Relaxed structures from a DFT study of Sb on Si's site next to a vacancy of Si in SiGe (F-43m)

They can include metastable forms and reference structures, such as a clean host or a free molecule. Learned potentials proposed many of the starting structures, and made any amorphous part.

A periodic cell (Ge108SbSi106, charge -2, net moment 1 μB), relaxed in HSE06:
215
Lattice="-0.0001 0 -16.6403 16.6402 0 0.0001 0 -16.6402 0" pbc="T T T"
Ge 16.591 -16.592 -16.607
Ge 2.761 -13.885 -16.633
Ge 8.277 -13.901 -16.626
Ge 13.852 -13.854 -16.634
Ge -0.001 -11.084 -16.632
Ge 5.537 -11.09 -16.633
Ge 11.085 -11.086 -16.631
Ge 2.776 -8.286 -16.633
Ge 13.899 -8.279 -16.626
Ge 11.088 -5.538 -16.633
Ge 0.153 -5.4 -16.587
Ge 8.285 -2.777 -16.633
Ge 13.884 -2.762 -16.633
Ge 5.398 -0.154 -16.587
Ge 11.082 -0.001 -16.632
Si 1.704 -3.851 -15.362
Si 3.849 -1.704 -15.36
Si 6.852 -15.326 -15.275
Si 4.149 -12.487 -15.253
Si 9.684 -12.492 -15.253
Si 1.391 -9.688 -15.255
Si 12.49 -9.686 -15.253
Si 15.325 -6.854 -15.275
Si 12.486 -4.15 -15.253
Si 9.686 -1.393 -15.255
Si 1.379 -15.261 -15.22
Si 12.473 -15.252 -15.247
Si 15.251 -12.474 -15.247
Si 6.926 -9.7 -15.248
Si 4.174 -6.901 -15.246
Si 9.698 -6.928 -15.248
Si 6.899 -4.175 -15.246
Si 15.26 -1.381 -15.22
Ge 5.531 -13.888 -13.871
Ge 11.081 -13.866 -13.864
Ge 16.638 -13.857 -13.853
Ge 2.768 -11.088 -13.867
Ge 8.31 -11.094 -13.865
Ge 13.864 -11.083 -13.864
Ge 0.006 -8.292 -13.872
Ge 5.536 -8.312 -13.864
Ge 11.093 -8.312 -13.865
Ge 2.765 -5.482 -13.902
Ge 8.31 -5.538 -13.865
Ge 13.887 -5.532 -13.871
Ge 0.068 -2.786 -13.9
Ge 5.48 -2.767 -13.902
Ge 11.086 -2.77 -13.867
Ge 2.785 -0.068 -13.899
Ge 8.29 -0.008 -13.872
Ge 13.856 0.001 -13.854
Si 4.134 -15.28 -12.501
Si 9.686 -15.258 -12.487
Si 15.246 -15.248 -12.47
Si 1.382 -12.469 -12.472
Si 6.919 -12.489 -12.488
Si 12.472 -12.474 -12.48
Si 4.157 -9.702 -12.478
Si 9.703 -9.704 -12.48
Si 15.256 -9.687 -12.487
Si 1.402 -6.896 -12.504
Si 6.93 -6.931 -12.474
Si 12.488 -6.921 -12.488
Si 4.172 -4.173 -12.466
Si 9.701 -4.159 -12.478
Si 15.279 -4.135 -12.501
Si 1.366 -1.367 -12.466
Si 6.895 -1.404 -12.504
Si 12.468 -1.383 -12.472
Ge 11.076 -16.638 -11.093
Ge 16.63 -16.631 -11.073
Ge 2.768 -13.875 -11.101
Ge 8.309 -13.867 -11.094
Ge 13.858 -13.86 -11.089
Ge 5.539 -11.097 -11.095
Ge 11.087 -11.089 -11.089
Ge 16.636 -11.078 -11.093
Ge 2.769 -8.301 -11.104
Ge 8.317 -8.318 -11.091
Ge 13.866 -8.31 -11.094
Ge 0.002 -5.535 -11.102
Ge 5.548 -5.549 -11.074
Ge 11.096 -5.54 -11.095
Ge 2.769 -2.77 -11.1
Ge 8.3 -2.771 -11.104
Ge 13.874 -2.769 -11.101
Ge 5.534 -0.004 -11.102
Si 6.92 -15.257 -9.71
Si 1.379 -15.243 -9.696
Si 12.467 -15.25 -9.706
Si 4.151 -12.485 -9.711
Si 9.697 -12.479 -9.705
Si 15.248 -12.468 -9.706
Si 1.386 -9.692 -9.712
Si 6.927 -9.709 -9.706
Si 12.477 -9.699 -9.705
Si 4.158 -6.935 -9.696
Si 9.707 -6.929 -9.706
Si 15.256 -6.921 -9.71
Si 1.386 -4.153 -9.705
Si 6.934 -4.159 -9.696
Si 12.483 -4.152 -9.711
Si 4.152 -1.388 -9.705
Si 9.69 -1.388 -9.712
Si 15.242 -1.38 -9.697
Ge 2.768 -16.637 -8.316
Ge 13.851 -16.636 -8.313
Ge 5.538 -13.866 -8.319
Ge 11.084 -13.864 -8.314
Ge 16.634 -13.852 -8.313
Ge 2.769 -11.087 -8.326
Ge 8.313 -11.092 -8.314
Ge 13.862 -11.085 -8.314
Ge 5.543 -8.325 -8.311
Ge 11.091 -8.314 -8.314
Ge 16.638 -8.313 -8.321
Ge 2.77 -5.542 -8.314
Ge 8.324 -5.544 -8.311
Ge 13.865 -5.54 -8.319
Ge 5.541 -2.771 -8.314
Ge 11.086 -2.771 -8.326
Ge 16.636 -2.77 -8.316
Ge 8.311 0 -8.321
Si 4.155 -15.251 -6.927
Si 9.695 -15.253 -6.928
Si 15.243 -15.244 -6.933
Si 1.382 -12.463 -6.929
Si 6.924 -12.481 -6.927
Si 12.473 -12.475 -6.929
Si 4.154 -9.711 -6.925
Si 9.701 -9.702 -6.928
Si 15.251 -9.697 -6.928
Si 1.385 -6.935 -6.93
Si 6.929 -6.931 -6.928
Si 12.48 -6.926 -6.927
Si 4.155 -4.157 -6.922
Si 9.709 -4.155 -6.925
Si 15.25 -4.157 -6.927
Si 1.386 -1.387 -6.927
Si 6.933 -1.386 -6.93
Si 12.462 -1.383 -6.929
Ge 16.632 -16.633 -5.552
Ge 2.766 -13.857 -5.545
Ge 8.309 -13.868 -5.537
Ge 13.859 -13.86 -5.538
Ge 5.54 -11.097 -5.534
Ge 11.087 -11.089 -5.539
Ge 16.639 -11.078 -5.534
Ge 2.777 -8.314 -5.537
Ge 8.315 -8.317 -5.537
Ge 13.867 -8.311 -5.537
Ge 0 -5.546 -5.546
Ge 5.545 -5.547 -5.538
Ge 11.096 -5.541 -5.534
Ge 2.769 -2.77 -5.53
Ge 8.312 -2.778 -5.537
Ge 13.856 -2.767 -5.545
Ge 5.544 -0.002 -5.546
Ge 11.076 0 -5.534
Si 1.373 -15.244 -4.165
Si 12.468 -15.25 -4.152
Si 9.698 -12.478 -4.153
Si 15.248 -12.47 -4.152
Si 12.476 -9.699 -4.153
Si 1.398 -4.187 -4.15
Si 4.186 -1.399 -4.15
Si 15.243 -1.374 -4.165
Si 6.924 -15.257 -4.147
Si 4.153 -12.484 -4.142
Si 1.384 -9.69 -4.143
Si 6.924 -9.703 -4.149
Si 4.146 -6.914 -4.145
Si 9.701 -6.926 -4.149
Si 15.256 -6.926 -4.147
Si 12.483 -4.155 -4.141
Si 6.913 -4.147 -4.144
Si 9.688 -1.386 -4.143
Ge 2.795 -16.61 -2.815
Ge 13.857 -16.636 -2.767
Ge 11.081 -13.864 -2.761
Ge 16.634 -13.858 -2.767
Ge 2.77 -11.086 -2.76
Ge 8.314 -11.091 -2.763
Ge 13.862 -11.082 -2.761
Ge 5.542 -8.307 -2.767
Ge 11.089 -8.315 -2.763
Ge 8.305 -5.543 -2.767
Ge 11.084 -2.771 -2.76
Ge 16.61 -2.797 -2.814
Ge 5.54 -13.875 -2.75
Ge 0.008 -8.295 -2.746
Ge 2.829 -5.498 -2.728
Ge 13.874 -5.541 -2.75
Ge 5.495 -2.831 -2.727
Ge 8.293 -0.01 -2.746
Si 4.162 -15.282 -1.366
Si 9.69 -15.256 -1.379
Si 15.234 -15.235 -1.384
Si 1.385 -12.479 -1.374
Si 6.927 -12.48 -1.376
Si 12.467 -12.469 -1.379
Si 4.154 -9.691 -1.375
Si 9.701 -9.702 -1.377
Si 15.254 -9.692 -1.378
Si 1.402 -6.881 -1.384
Si 6.917 -6.918 -1.368
Si 12.479 -6.928 -1.376
Si 9.69 -4.155 -1.375
Si 15.281 -4.164 -1.366
Si 6.879 -1.404 -1.384
Si 12.477 -1.386 -1.374
Ge 3.917 -3.92 -1.111
Sb 1.641 -1.641 -1.107
Ge 8.312 -8.313 0
Ge 5.51 -5.512 -0.036

A periodic cell (Ge108SbSi106, charge -1, net moment 2 μB), relaxed in HSE06:
215
Lattice="-0.0001 0 -16.6403 16.6402 0 0.0001 0 -16.6402 0" pbc="T T T"
Ge 5.599 -5.599 -16.571
Ge 0.182 -0.183 -16.638
Si 6.912 -15.262 -15.269
Si 12.493 -15.259 -15.257
Si 4.15 -12.498 -15.266
Si 9.705 -12.483 -15.259
Si 15.259 -12.493 -15.257
Si 1.383 -9.707 -15.26
Si 6.929 -9.71 -15.259
Si 12.483 -9.705 -15.259
Si 9.71 -6.929 -15.259
Si 15.261 -6.912 -15.269
Si 12.497 -4.15 -15.266
Si 1.381 -4.07 -15.268
Si 4.07 -1.381 -15.268
Si 9.707 -1.383 -15.26
Si 1.374 -15.272 -15.235
Si 4.138 -6.94 -15.232
Si 6.94 -4.138 -15.232
Si 15.272 -1.374 -15.235
Ge 0 -13.867 -13.859
Ge 5.544 -13.867 -13.868
Ge 11.097 -13.869 -13.877
Ge 2.771 -11.1 -13.877
Ge 8.321 -11.093 -13.87
Ge 13.869 -11.097 -13.877
Ge -0.002 -8.309 -13.88
Ge 5.543 -8.327 -13.862
Ge 11.092 -8.321 -13.87
Ge 2.756 -5.501 -13.89
Ge 8.326 -5.543 -13.862
Ge 13.867 -5.544 -13.868
Ge 5.501 -2.757 -13.89
Ge 11.1 -2.771 -13.877
Ge 8.309 0.001 -13.88
Ge 13.866 -0.001 -13.859
Ge 2.783 -16.607 -13.827
Ge 16.607 -2.783 -13.827
Si 9.703 -15.255 -12.492
Si 4.166 -15.234 -12.452
Si 15.25 -15.25 -12.475
Si 1.385 -12.476 -12.478
Si 6.932 -12.48 -12.485
Si 12.479 -12.479 -12.485
Si 4.154 -9.714 -12.483
Si 9.706 -9.706 -12.482
Si 15.255 -9.703 -12.492
Si 1.384 -6.916 -12.5
Si 6.931 -6.931 -12.482
Si 12.479 -6.933 -12.485
Si 4.154 -4.154 -12.48
Si 9.714 -4.154 -12.483
Si 15.234 -4.166 -12.452
Si 1.379 -1.379 -12.475
Si 6.915 -1.384 -12.499
Si 12.476 -1.385 -12.477
Ge 5.552 -16.637 -11.088
Ge 16.636 -16.636 -11.087
Ge 2.771 -13.852 -11.081
Ge 8.322 -13.866 -11.099
Ge 13.863 -13.863 -11.091
Ge 5.545 -11.093 -11.096
Ge 11.094 -11.094 -11.095
Ge 16.638 -11.086 -11.097
Ge 2.768 -8.313 -11.108
Ge 8.319 -8.319 -11.094
Ge 13.866 -8.322 -11.099
Ge 16.636 -5.552 -11.088
Ge 5.544 -5.544 -11.097
Ge 11.093 -5.545 -11.096
Ge 2.767 -2.768 -11.092
Ge 8.313 -2.768 -11.108
Ge 13.852 -2.772 -11.08
Ge 11.085 0.002 -11.097
Si 6.941 -15.252 -9.704
Si 12.473 -15.252 -9.708
Si 1.384 -15.248 -9.704
Si 4.16 -12.47 -9.701
Si 9.707 -12.481 -9.707
Si 15.252 -12.474 -9.708
Si 1.385 -9.7 -9.711
Si 6.932 -9.707 -9.708
Si 12.481 -9.707 -9.707
Si 4.157 -6.936 -9.715
Si 9.706 -6.932 -9.708
Si 15.252 -6.941 -9.704
Si 1.383 -4.159 -9.708
Si 6.936 -4.157 -9.715
Si 12.47 -4.16 -9.701
Si 4.159 -1.383 -9.708
Si 9.7 -1.385 -9.711
Si 15.248 -1.384 -9.704
Ge 2.771 -16.638 -8.322
Ge 8.325 -16.638 -8.315
Ge 13.86 -16.637 -8.32
Ge 5.55 -13.861 -8.326
Ge 11.092 -13.867 -8.315
Ge 16.636 -13.861 -8.32
Ge 2.768 -11.089 -8.319
Ge 8.319 -11.094 -8.32
Ge 13.867 -11.092 -8.315
Ge 5.543 -8.321 -8.322
Ge 11.094 -8.319 -8.32
Ge 16.638 -8.325 -8.315
Ge 2.772 -5.551 -8.327
Ge 8.321 -5.543 -8.322
Ge 13.861 -5.55 -8.326
Ge 5.551 -2.772 -8.327
Ge 11.089 -2.769 -8.319
Ge 16.638 -2.771 -8.322
Si 9.711 -15.256 -6.921
Si 15.253 -15.253 -6.939
Si 4.159 -15.242 -6.945
Si 1.387 -12.483 -6.929
Si 6.935 -12.481 -6.93
Si 12.483 -12.483 -6.928
Si 4.159 -9.711 -6.933
Si 9.708 -9.708 -6.934
Si 15.256 -9.711 -6.921
Si 1.383 -6.931 -6.935
Si 6.934 -6.934 -6.936
Si 12.481 -6.935 -6.93
Si 4.158 -4.158 -6.949
Si 9.711 -4.159 -6.933
Si 15.242 -4.159 -6.945
Si 1.384 -1.384 -6.934
Si 6.931 -1.383 -6.935
Si 12.483 -1.387 -6.929
Ge 5.537 -16.63 -5.561
Ge 16.634 -16.634 -5.55
Ge 2.766 -8.328 -5.553
Ge 5.542 -5.542 -5.558
Ge 16.63 -5.538 -5.561
Ge 2.78 -2.78 -5.56
Ge 8.328 -2.767 -5.552
Ge 2.765 -13.882 -5.543
Ge 8.318 -13.869 -5.538
Ge 13.872 -13.872 -5.543
Ge 0 -11.105 -5.535
Ge 5.543 -11.101 -5.542
Ge 11.094 -11.094 -5.544
Ge 8.32 -8.321 -5.547
Ge 13.869 -8.318 -5.538
Ge 11.101 -5.543 -5.542
Ge 13.882 -2.765 -5.543
Ge 11.105 0 -5.535
Si 6.919 -15.254 -4.158
Si 4.153 -12.495 -4.159
Si 9.712 -12.485 -4.155
Si 1.384 -9.71 -4.152
Si 6.934 -9.711 -4.16
Si 12.485 -9.713 -4.155
Si 4.164 -6.944 -4.177
Si 9.711 -6.934 -4.16
Si 15.254 -6.919 -4.158
Si 6.944 -4.164 -4.177
Si 12.495 -4.153 -4.159
Si 1.324 -4.101 -4.177
Si 9.71 -1.384 -4.152
Si 4.101 -1.324 -4.177
Si 1.419 -15.308 -4.146
Si 12.506 -15.266 -4.143
Si 15.266 -12.506 -4.143
Si 15.307 -1.419 -4.146
Ge 2.666 -5.602 -2.877
Ge 5.602 -2.666 -2.877
Ge 8.325 -16.626 -2.771
Ge 0.021 -13.914 -2.773
Ge 5.499 -13.91 -2.759
Ge 11.109 -13.872 -2.771
Ge 2.767 -11.107 -2.77
Ge 8.314 -11.106 -2.77
Ge 13.872 -11.109 -2.771
Ge 5.54 -8.326 -2.774
Ge 11.106 -8.315 -2.77
Ge 16.626 -8.325 -2.771
Ge 8.326 -5.54 -2.774
Ge 13.91 -5.499 -2.759
Ge 11.107 -2.767 -2.77
Ge 13.914 -0.021 -2.773
Ge 0.211 -2.567 -2.68
Ge 2.567 -0.211 -2.679
Si 15.368 -15.368 -1.355
Si 4.06 -15.346 -1.433
Si 9.715 -15.248 -1.385
Si 1.386 -12.505 -1.385
Si 6.911 -12.502 -1.394
Si 12.516 -12.516 -1.379
Si 4.154 -9.714 -1.387
Si 9.72 -9.721 -1.389
Si 15.248 -9.716 -1.385
Si 1.354 -6.931 -1.376
Si 6.943 -6.943 -1.401
Si 12.502 -6.911 -1.394
Si 9.714 -4.154 -1.387
Si 15.346 -4.061 -1.433
Si 6.931 -1.354 -1.376
Si 12.505 -1.386 -1.385
Sb 3.994 -3.994 -1.294
Ge 2.766 -13.905 -0.001
Ge 8.311 -13.871 -0.003
Ge 13.93 -13.93 -0.013
Ge 0.003 -11.104 -0.006
Ge 5.542 -11.103 -0.001
Ge 11.114 -11.114 -0.004
Ge 2.768 -8.316 -0.009
Ge 8.329 -8.33 -0.001
Ge 13.871 -8.311 -0.003
Ge 0.001 -5.491 0.001
Ge 11.103 -5.542 -0.001
Ge 8.316 -2.768 -0.009
Ge 13.905 -2.766 -0.001
Ge 2.256 -2.256 -0.039
Ge 5.491 -0.001 0.001
Ge 11.104 -0.003 -0.006

A periodic cell (Ge108SbSi106, net moment 1 μB), relaxed in HSE06:
215
Lattice="-0.0001 0 -16.6403 16.6402 0 0.0001 0 -16.6402 0" pbc="T T T"
Ge 5.673 -5.598 -16.533
Ge 2.721 -2.645 -16.533
Si 6.889 -15.31 -15.26
Si 12.445 -15.269 -15.275
Si 1.394 -15.25 -15.252
Si 4.162 -12.489 -15.251
Si 9.69 -12.514 -15.275
Si 15.241 -12.485 -15.261
Si 1.383 -9.707 -15.255
Si 6.935 -9.711 -15.264
Si 12.474 -9.718 -15.261
Si 9.709 -6.924 -15.252
Si 15.252 -6.935 -15.255
Si 12.47 -4.157 -15.251
Si 9.649 -1.43 -15.259
Si 15.248 -1.384 -15.264
Si 4.155 -6.936 -15.242
Si 1.383 -4.164 -15.242
Si 7.006 -4.108 -15.217
Si 4.21 -1.313 -15.217
Ge 5.544 -13.88 -13.866
Ge 11.084 -13.875 -13.873
Ge 16.634 -13.866 -13.875
Ge 2.774 -11.094 -13.871
Ge 8.316 -11.11 -13.884
Ge 13.863 -11.095 -13.869
Ge -0.001 -8.319 -13.866
Ge 5.556 -8.322 -13.867
Ge 11.093 -8.325 -13.875
Ge 2.779 -5.54 -13.856
Ge 13.864 -5.545 -13.871
Ge 5.541 -2.778 -13.851
Ge 11.079 -2.775 -13.866
Ge 16.636 -2.763 -13.867
Ge 8.32 0.002 -13.863
Ge 13.849 -0.002 -13.884
Ge 2.773 -16.619 -13.84
Ge 8.34 -5.546 -13.84
Si 9.704 -15.255 -12.478
Si 15.24 -15.255 -12.496
Si 4.154 -15.236 -12.46
Si 1.379 -12.477 -12.485
Si 6.93 -12.482 -12.485
Si 12.474 -12.485 -12.488
Si 4.16 -9.703 -12.485
Si 9.704 -9.719 -12.496
Si 15.251 -9.708 -12.481
Si 1.387 -6.932 -12.478
Si 6.937 -6.935 -12.476
Si 12.482 -6.939 -12.485
Si 4.161 -4.158 -12.465
Si 9.723 -4.165 -12.46
Si 15.256 -4.159 -12.485
Si 1.383 -1.381 -12.476
Si 6.934 -1.385 -12.476
Si 12.477 -1.389 -12.485
Ge 5.546 -16.636 -11.093
Ge 11.098 -16.637 -11.097
Ge 16.625 -16.636 -11.101
Ge 2.762 -13.852 -11.085
Ge 8.322 -13.861 -11.097
Ge 13.864 -13.868 -11.1
Ge 5.549 -11.081 -11.099
Ge 11.091 -11.095 -11.1
Ge 16.638 -11.092 -11.093
Ge 2.777 -8.317 -11.092
Ge 8.323 -8.334 -11.101
Ge 13.867 -8.321 -11.093
Ge 5.548 -5.551 -11.089
Ge 11.107 -5.556 -11.085
Ge 0.002 -5.542 -11.092
Ge 2.767 -2.771 -11.089
Ge 8.323 -2.773 -11.093
Ge 13.878 -2.77 -11.098
Si 12.483 -15.254 -9.707
Si 1.366 -15.247 -9.715
Si 6.933 -15.245 -9.715
Si 4.154 -12.457 -9.718
Si 9.705 -12.476 -9.707
Si 15.249 -12.48 -9.709
Si 1.387 -9.703 -9.707
Si 6.934 -9.7 -9.698
Si 12.479 -9.71 -9.709
Si 9.712 -6.952 -9.715
Si 4.164 -6.933 -9.698
Si 15.256 -6.932 -9.707
Si 1.386 -4.155 -9.699
Si 6.938 -4.162 -9.711
Si 12.502 -4.164 -9.717
Si 4.156 -1.381 -9.711
Si 9.714 -1.386 -9.715
Si 15.259 -1.384 -9.698
Ge 2.757 -16.633 -8.339
Ge 8.324 -16.634 -8.337
Ge 13.869 -16.638 -8.314
Ge 11.096 -13.863 -8.325
Ge 16.631 -13.863 -8.314
Ge 5.545 -13.842 -8.347
Ge 2.772 -11.085 -8.316
Ge 8.321 -11.09 -8.314
Ge 13.865 -11.094 -8.319
Ge 0.002 -8.317 -8.319
Ge 5.552 -8.307 -8.302
Ge 11.096 -8.328 -8.314
Ge 8.326 -5.561 -8.339
Ge 2.777 -5.542 -8.316
Ge 13.874 -5.547 -8.316
Ge 0.012 -2.767 -8.302
Ge 5.551 -2.768 -8.333
Ge 11.117 -2.773 -8.347
Si 4.133 -15.213 -6.991
Si 9.746 -4.185 -6.99
Si 6.939 -1.379 -6.955
Si 9.706 -15.252 -6.944
Si 15.25 -15.253 -6.921
Si 1.381 -12.472 -6.932
Si 6.927 -12.477 -6.936
Si 12.478 -12.481 -6.929
Si 4.165 -9.707 -6.927
Si 9.706 -9.708 -6.921
Si 15.254 -9.705 -6.934
Si 1.39 -6.928 -6.931
Si 6.944 -6.912 -6.913
Si 12.487 -6.938 -6.932
Si 15.252 -4.153 -6.927
Si 4.17 -4.148 -6.937
Si 1.407 -1.374 -6.913
Si 12.482 -1.392 -6.936
Ge 5.522 -16.587 -5.635
Ge 11.09 -16.637 -5.559
Ge 2.769 -13.859 -5.551
Ge 8.322 -13.868 -5.559
Ge 11.1 -5.55 -5.551
Ge 8.372 -2.797 -5.635
Ge 0.006 -16.636 -5.534
Ge 13.856 -13.868 -5.535
Ge 5.546 -11.097 -5.536
Ge 11.091 -11.103 -5.535
Ge 16.635 -11.088 -5.542
Ge 2.776 -8.319 -5.547
Ge 8.323 -8.313 -5.534
Ge 13.871 -8.324 -5.542
Ge 0 -5.542 -5.547
Ge 5.561 -5.496 -5.525
Ge 2.823 -2.758 -5.525
Ge 13.862 -2.773 -5.536
Si 1.398 -15.25 -4.152
Si 6.901 -15.258 -4.204
Si 12.461 -15.266 -4.154
Si 4.161 -12.49 -4.152
Si 9.693 -12.498 -4.154
Si 15.25 -12.481 -4.155
Si 1.39 -9.705 -4.155
Si 6.937 -9.708 -4.154
Si 12.478 -9.709 -4.155
Si 4.192 -6.934 -4.176
Si 9.709 -6.921 -4.152
Si 15.254 -6.928 -4.154
Si 12.468 -4.158 -4.152
Si 1.385 -4.127 -4.176
Si 7.002 -4.09 -4.171
Si 9.701 -1.417 -4.204
Si 15.251 -1.382 -4.154
Si 4.229 -1.317 -4.171
Ge 6.091 -2.227 -2.88
Ge 8.098 -0.221 -2.869
Ge 2.813 -16.616 -2.764
Ge 10.992 -13.967 -2.765
Ge 0.002 -13.866 -2.77
Ge 5.537 -13.895 -2.768
Ge 2.773 -11.099 -2.771
Ge 8.314 -11.104 -2.767
Ge 13.836 -11.123 -2.768
Ge 0.002 -8.317 -2.771
Ge 5.555 -8.318 -2.762
Ge 11.093 -8.316 -2.77
Ge 2.76 -5.558 -2.842
Ge 8.343 -5.506 -2.764
Ge 13.86 -5.545 -2.771
Ge 0.001 -2.764 -2.763
Ge 11.064 -2.782 -2.768
Ge 13.855 -0.004 -2.767
Sb 4.388 -3.93 -1.455
Si 9.537 -15.422 -1.397
Si 15.241 -15.247 -1.39
Si 1.401 -12.496 -1.379
Si 6.928 -12.503 -1.391
Si 12.422 -12.537 -1.395
Si 4.164 -9.712 -1.387
Si 9.712 -9.718 -1.39
Si 15.24 -9.719 -1.385
Si 1.399 -6.919 -1.371
Si 6.971 -6.935 -1.398
Si 12.463 -6.918 -1.379
Si 15.247 -4.154 -1.387
Si 12.456 -1.391 -1.391
Si 1.383 -1.348 -1.398
Si 4.242 -15.327 -1.332
Si 9.633 -4.076 -1.332
Ge 8.123 -2.6 -0.085
Ge 5.719 -0.196 -0.086
Ge 16.632 -16.621 -0.001
Ge 2.807 -13.896 -0.005
Ge 8.277 -13.922 0.002
Ge 13.844 -13.876 -0.003
Ge 0.001 -11.103 -0.002
Ge 5.549 -11.105 -0.003
Ge 11.083 -11.115 -0.003
Ge 2.782 -8.322 0
Ge 8.338 -8.327 -0.001
Ge 13.857 -8.318 -0.002
Ge 11.063 -5.512 -0.005
Ge 16.637 -5.537 0
Ge 13.854 -2.77 -0.003
Ge 11.037 -0.041 0.002
